Computed values

amorphous InGaZnO4 of low density (4.75 g/cm³), O atom (bonded to 2 In, 1 Ga and 1 Zn; 3.20 Å from the defect) at an O vacancy (charge 0; the missing O was bonded to 2 In and 1 Ga; nearest metals Ga at 1.6 Å, In at 1.8 Å, In at 2.4 Å, Ga at 3.4 Å and In at 3.6 Å); r2SCAN meta-GGA (remark: such values missed their lab check; a learned potential made the glass); nuclear quadrupole coupling constant C_Q of ¹⁷O -2.93 MHz; η (EFG) 0.76